Simulation summary

Task: estimate the BEEF-vdW result for the (11-20) surface plane of In4NP3 [P3m1, trigonal] (6.0 Å film).
Answer: conduction band minimum below the vacuum level 4.65 eV